First-principles data

At the M06-SX level, BSi2P in I-42d, No. 122 shows an orientationally averaged effective hole mass (harmonic average) of 0.273 m_e.

According to r2SCAN, a freestanding sheet of Ca2HgI4 in R-3m, No. 166 (1 layer thick) has an orientationally averaged effective hole mass (harmonic average) of 3.366 m_e.

According to rev-vdW-DF2, HfNAt in Pmmn, No. 59 has an orientationally averaged effective hole mass (harmonic average) of 0.271 m_e.

At the r2SCAN+rVV10 level, MoOBr3Cl in P1, No. 1 (remark: doubtful) shows an orientationally averaged effective hole mass (harmonic average) of 2.144 m_e.

At the mTASK level, Pd2SiGeSe6 in Cm, No. 8 shows an orientationally averaged effective hole mass (harmonic average) of 1.095 m_e and an optical transition energy (median) of 4.948 eV.

At the HISS level, FrAgSnCl2F4 in C2, No. 5 (remark: doubtful) shows an orientationally averaged effective hole mass (harmonic average) of 5.469 m_e.

According to PBEsol, Li2MnTeO6 in C2 has an orientationally averaged effective hole mass (harmonic average) of 3.725 m_e and a maximum site-projected spin moment of 2.477 Bohr magnetons.

At the PBEsol level, CsRb3Sc4S8 in R3m (remark: doubtful) shows an orientationally averaged effective hole mass (harmonic average) of 0.539 m_e.